{"formula": "Ni2LaAsN", "sg": "Cmcm", "case": "under +4.5% shear between [001] and [010]", "xc": "LAK", "DOS within ~0.2 eV of E_F [states/eV per atom]": 0.648}
{"formula": "CeHI2", "sg": "P63/mmc", "xc": "rev-vdW-DF2+SOC", "DOS within ~0.2 eV of E_F [states/eV per atom]": 1.673, "max. atomic spin moment m_s [μB]": 0.915, "largest single-atom μ_orb (magnitude) [μB]": 0.842}
{"formula": "bcc Fe", "sg": "Im-3m", "case": "biaxial ε_∥ = +1%, (110) plane", "xc": "DFT (LDA)", "DOS within ~0.2 eV of E_F [states/eV per atom]": 0.987, "average Fermi velocity [10⁵ m/s]": 4.205, "spin polarization near E_F [%]": 38.00, "max. atomic spin moment m_s [μB]": 2.026, "E_MAE (easy axis > 0) [meV/atom]": -0.010, "MAE density (easy axis if positive) [MJ/m³]": -0.144, "experiment": "unstrained Fe (bcc, Im-3m): ordered moment = 2.22 μB (for Fe, polarised neutron diffraction); unstrained Fe (α, Im-3m): magnetic anisotropy constant = 0.048 MJ/m³"}
{"formula": "MoCr2WHf2", "sg": "C2/m", "xc": "revTPSS", "DOS within ~0.2 eV of E_F [states/eV per atom]": 0.551}
{"formula": "SnAg2BaSi", "sg": "I4mm", "xc": "r²SCAN-L", "DOS within ~0.2 eV of E_F [states/eV per atom]": 0.385}
{"formula": "Sn4CuAuPd4", "sg": "Pm", "xc": "WC", "DOS within ~0.2 eV of E_F [states/eV per atom]": 0.359}
{"formula": "MnScGe", "sg": "P4/nmm", "xc": "hybrid DFT (HSE06)", "DOS within ~0.2 eV of E_F [states/eV per atom]": 0.283, "spin polarization near E_F [%]": -54.94, "max. atomic spin moment m_s [μB]": 4.174, "energy difference ΔE with respect to the P-62m phase [meV/atom]": 5.11}
{"formula": "SbPSe", "sg": "P4/nmm", "xc": "HSE12", "remark": "doubtful", "DOS within ~0.2 eV of E_F [states/eV per atom]": 0.315}
{"formula": "Rh3Mn2As", "sg": "P-3m1", "case": "same cell size and shape as Mn2Rh3Sb", "xc": "TM", "DOS within ~0.2 eV of E_F [states/eV per atom]": 0.412, "spin polarization near E_F [%]": 58.65, "max. atomic spin moment m_s [μB]": 3.840}
{"formula": "TiSnN2H2", "sg": "P4mm", "xc": "DFT-PBEsol", "DOS within ~0.2 eV of E_F [states/eV per atom]": 0.269}
{"formula": "Ti3HfSi2Ge2", "sg": "Pm", "xc": "rev-vdW-DF2", "DOS within ~0.2 eV of E_F [states/eV per atom]": 0.319}
{"formula": "Ag2Ni7", "sg": "P-62m", "xc": "DFT (r2SCAN)", "DOS within ~0.2 eV of E_F [states/eV per atom]": 0.976, "spin polarization near E_F [%]": -71.04, "elastic stiffness coefficient c11 [GPa]": 172.6, "elastic stiffness coefficient c12 [GPa]": 204.4, "elastic stiffness coefficient c13 [GPa]": 92.65, "elastic stiffness coefficient c33 [GPa]": 299.6}
{"formula": "In4Ag", "sg": "R-3m", "xc": "DFT-PBEsol", "DOS within ~0.2 eV of E_F [states/eV per atom]": 0.446, "elastic stiffness coefficient c11 [GPa]": 49.06, "elastic stiffness coefficient c12 [GPa]": 47.01, "elastic stiffness coefficient c13 [GPa]": 48.83, "elastic stiffness coefficient c33 [GPa]": 58.17, "elastic stiffness coefficient c44 [GPa]": -0.25}
{"formula": "CuSrSb2", "sg": "P4/nmm", "case": "same cell size and shape as CaCuSb2", "xc": "DFT (r2SCAN)", "DOS within ~0.2 eV of E_F [states/eV per atom]": 0.426}
{"formula": "ordered InAs0.2Sb0.8", "sg": "R3m", "xc": "DFT (r2SCAN)", "DOS within ~0.2 eV of E_F [states/eV per atom]": 0.036}
{"formula": "YTi2S4I", "sg": "P4/mmm", "xc": "DFT (r2SCAN)", "DOS within ~0.2 eV of E_F [states/eV per atom]": 0.584}
{"formula": "Au3TaTe4", "sg": "P-42m", "case": "+2% biaxial strain in the (001) plane", "xc": "r²SCAN+rVV10", "DOS within ~0.2 eV of E_F [states/eV per atom]": 0.087}
{"formula": "Al2Cr3TaC2", "sg": "P3m1", "xc": "DFT-PBEsol", "DOS within ~0.2 eV of E_F [states/eV per atom]": 0.736, "G_VRH [GPa]": 137.1, "Hill-averaged Young's modulus [GPa]": 334.1, "elastic stiffness coefficient c11 [GPa]": 373.9, "elastic stiffness coefficient c12 [GPa]": 93.84, "elastic stiffness coefficient c13 [GPa]": 122.8}
{"formula": "GeBiTe3", "sg": "P2_1/m", "xc": "TASK", "DOS within ~0.2 eV of E_F [states/eV per atom]": 0.445}
{"formula": "Ga2ZnCoSr", "sg": "P4/mmm", "xc": "DFT (r2SCAN)", "DOS within ~0.2 eV of E_F [states/eV per atom]": 0.711}
{"formula": "InNiPtMg", "sg": "F-43m", "xc": "DFT (r2SCAN)", "DOS within ~0.2 eV of E_F [states/eV per atom]": 0.501, "average Fermi velocity [10⁵ m/s]": 6.828}
{"formula": "MnRu2In3", "sg": "P4/mmm", "xc": "hybrid DFT (HSE06)", "DOS within ~0.2 eV of E_F [states/eV per atom]": 0.333, "spin polarization near E_F [%]": -25.89, "max. atomic spin moment m_s [μB]": 4.007}
{"formula": "Bi2SbS2", "sg": "C2/m", "case": "biaxial ε_∥ = +3%, (001) plane", "xc": "DFT-PBEsol", "DOS within ~0.2 eV of E_F [states/eV per atom]": 0.071, "energy difference ΔE with respect to the unstrained lattice [meV/atom]": 6.968, "average in-plane normal stress (+ tensile, − compressive) [GPa]": 1.435}
{"formula": "Ni2RuSi2", "sg": "I4/mmm", "xc": "DFT (LDA)", "DOS within ~0.2 eV of E_F [states/eV per atom]": 0.447}
{"formula": "TiSe2", "sg": "P63mc", "case": "+1.6% biaxial strain in the (0001) plane", "xc": "r²SCAN+rVV10", "DOS within ~0.2 eV of E_F [states/eV per atom]": 0.252}
{"formula": "VBSe", "sg": "R-3m", "xc": "HSEsol", "DOS within ~0.2 eV of E_F [states/eV per atom]": 0.204}
{"formula": "LiO8", "sg": "Cm", "xc": "rMS-RPBEl", "DOS within ~0.2 eV of E_F [states/eV per atom]": 0.280}
{"formula": "MgRh4CoGa2", "sg": "P4/mmm", "case": "+2.4% shear strain between [001] and [110]", "xc": "DFT-PBEsol", "DOS within ~0.2 eV of E_F [states/eV per atom]": 0.783, "spin polarization near E_F [%]": -59.48, "max. atomic spin moment m_s [μB]": 1.969, "energy difference ΔE with respect to the unstrained lattice [meV/atom]": 2.626, "σ_shear [GPa]": 2.677}
{"formula": "SnPt6Cr", "sg": "P4/mmm", "xc": "DFT-PBEsol", "DOS within ~0.2 eV of E_F [states/eV per atom]": 1.060, "spin polarization near E_F [%]": 55.47, "max. atomic spin moment m_s [μB]": 2.700}
{"formula": "Ge2Te", "sg": "Cmcm", "xc": "HSE12s", "DOS within ~0.2 eV of E_F [states/eV per atom]": 0.071}
{"formula": "Au4PdY", "sg": "F-43m", "xc": "WC", "DOS within ~0.2 eV of E_F [states/eV per atom]": 0.536}
{"formula": "Co2Pt", "sg": "Fd-3m", "case": "up-up-down-down magnetic structure", "xc": "vdW-DF2", "DOS within ~0.2 eV of E_F [states/eV per atom]": 2.414, "max. atomic spin moment m_s [μB]": 1.403, "total energy relative to the calculation initialised with parallel magnetic moments [meV per Co atom]": 235.2}